Simulation summary

rhombohedral NOF (nitrosyl fluoride) (R-3m, rhombohedral); r²SCAN+D4; magnetization M: 0.00 Bohr magnetons per atom
rhombohedral Pd<sub>2</sub>YSr (R3, rhombohedral); LDA; magnetization M: 0.00 Bohr magnetons per atom
monoclinic Cd(IO<sub>3</sub>)<sub>2</sub> (cadmium(II) iodate) (C2/c, monoclinic); r2SCAN; magnetization M: 0.00 Bohr magnetons per atom
tetragonal K<sub>2</sub>PtF<sub>6</sub> (potassium hexafluoroplatinate) (P4<sub>2</sub>/m, tetragonal); r²SCAN+rVV10; magnetization M: 0.00 Bohr magnetons per atom
beta-MnO2 (P42/mnm); r2SCAN; magnetization M: 0.00 Bohr magnetons per atom
monoclinic Cu<sub>3</sub>Zr<sub>2</sub>P<sub>4</sub> (Pm, monoclinic); r2SCAN; magnetization M: 0.00 Bohr magnetons per atom
hexagonal W<sub>3</sub>TiMgN<sub>6</sub> (P6<sub>3</sub>22, hexagonal); r2SCAN; magnetization M: 0.00 Bohr magnetons per atom
tetragonal HgHf (P4/mmm, tetragonal); r²SCAN+rVV10; magnetization M: 0.28 Bohr magnetons per atom